First-principles data

compound	space group	case	functional	E_vac − E_CBM [eV]
ordered Hf0.8Zr0.2S1.6Te0.4	-	2D sheet	DFT-r2SCAN	5.0
Ga2Al3AsSb4	Cm	(010) surface, 4.3 Å film	DFT (LDA)	3.9
Ca1 S2 Sn1 (001) surface	P4/nmm	11.4 Å film	DFT-PBEsol	3.4
Li4CuNCl2	Immm	(100) surface, 3.6 Å film	DFT-HSE06	2.2